Simulation summary

When the first transition state in the aqueous cleavage of the Si-N bond of Si(OPO(OH)2)(OH)2-NHSiH3 (a cluster model of nitride in phosphoric acid) by H3PO4 (3 further explicit waters, etchant at 1 mol/L, associative path; at this point: Si-O forms and 2 H transfers) is calculated with B3LYP-D4/C-PCM, the d(Si–N) for the bond to the leaving group is 1.846 Å, the magnitude of the imaginary vibrational frequency is 104 cm^-1, the length of the partially formed Si-O bond is 2.426 Å and the angle between the forming bond and the leaving-group bond is 175 degrees.
We ran DFT-HSE06 on Bi on Si's site in beta-Si3N4 (P63/m) (net spin 1 μB at charge -2 and 0 μB at charge -3) (remark: it has rearranged away from the named sites) and found that its configuration-coordinate difference ΔQ between the q = -2 and q = -3 equilibrium geometries is 3.98 amu^½ Å and its maximum atomic displacement between charge states -2 and -3 is 0.69 Å.
When the gas-phase dissociative electron attachment e⁻ + LaOBr → LaO⁻ + Br is calculated with ωB97M-V//ωB97X-D3(BJ) (remark: not checked against measurements), the thermochemical onset at 0 K is 3.35 eV.
When a Cl atom (bonded to B, and to Al of the surface; Cl-B 1.88 Å, Cl-surface Al 2.59 Å) of intact adsorbed BCl3 on amorphous Al2O3 surface at a coverage of 7.2 F atoms per nm² (coverage 0.90 per nm²) is calculated with r2SCAN ΔSCF on r2SCAN+rVV10 geometries (remark: not checked against measurements; one small patch, and a learned potential made the glass; the surface is metastable, as it has a lower form; partly dissociated, with a bond stretched by over 18%; at best metastable, as a reacted form is lower; a bond of the surface opens), the Cl 2p3/2 core-electron binding energy shift (ΔCEBE) relative to Cl bound to B in an isolated BCl3 molecule is -0.84 eV, the initial-state component of the Cl 2p3/2 binding energy shift with respect to Cl bound to B in gaseous BCl3 is 0.12 eV and the core-hole screening part of the Cl 2p3/2 CLS relative to Cl bonded to B in an isolated BCl3 molecule is -0.96 eV.
When a Zn atom (neighbours O at 1.86, 1.88 and 1.91 Å; nearest metal Ga at 3.06 Å; 4.62 Å from the defect) at an O vacancy (charge +1; the missing O was bonded to 1 Ga and 2 Zn; nearest metals Ga at 1.8 Å, Zn at 2.6 Å, Zn at 2.8 Å, In at 3.0 Å and Ga at 3.7 Å) in low-density non-crystalline InGaZnO4 (mass density 4.75 g/cm³) is calculated with DFT-r2SCAN (remark: not checked against measurements; a learned potential made the glass; the isotropic part lacks core polarization; this form is never the stable one in HSE06), the a_iso(⁶⁷Zn) is 20.1 MHz, the zinc-67 principal hyperfine parameter A of smallest magnitude is 19.1 MHz, the principal ⁶⁷Zn HFCC (middle in magnitude) is 19.9 MHz and the ⁶⁷Zn hyperfine principal value (largest in magnitude) is 21.2 MHz.
When an O atom (bonded to 1 In and 2 Zn at 1.89 to 2.03 Å) in amorphous multicomponent oxide with In, Ga and Zn cations in a mole ratio of 5:1:6 (defect-free, quenched sample 4) is calculated with LAK on r2SCAN geometries (remark: such values missed their lab check; a learned potential made the glass), the C_Q (e²qQ/h) of ¹⁷O is 4.19 MHz.
We ran r2SCAN + Landauer transport on interstitial C solute at the asymmetric Σ17 grain boundary in fluorite-phase CoSi2 with boundary planes (1 -5 5) and (-7 -1 1) and misorientation angle 61.9° (site ranked 2 of 107 from the most stable by a learned potential, 0.99 solute atoms per nm²) (remark: this method missed its lab check on pure metals' clean boundaries; may depend on the cell's size; may not be converged) and found that its solute contribution to the specific grain boundary resistance is -0.26 fΩ m², its Sharvin-corrected specific resistance is 2.70 fΩ m², its mean electron reflectance with the (1 -5 5) grain as the incident side is 68.4 %, its mean electron reflectance with the (-7 -1 1) grain as the incident side is 68.1 % and its area-normalized Landauer conductance is 0.2526 ×10¹⁵ S/m².
We ran r2SCAN+rVV10 on hydroxylated monoclinic HfO2(001) with 7.6 bridging OH per nm² and atomic O adsorbed (coverage 0.95 per nm²) and found that its d_min(O_ads-Hf_surf) is 2.07 Å, its shortest O(ads)–O(surf) bond is 1.49 Å and its shortest donor-H-to-acceptor distance in O-H···O hydrogen bonds from the surface is 1.78 Å.